Computed values

According to r2SCAN+D4, rhombohedral Si2H3F5 (R3m, No. 160) has a magnetization M of 0.0 μ_B/atom. According to DFT-r2SCAN, tetragonal LaNiGe (I4_1md, No. 109) has a magnetization M of 0.0 μ_B/atom. At the DFT-r2SCAN level, orthorhombic CuMn2S3 (Cmc2_1, No. 36) shows a magnetization M of 0.0 μ_B/atom. At the DFT-r2SCAN level, tetragonal KFeO (I4/mmm, No. 139) shows a magnetization M of 0.0 μ_B/atom.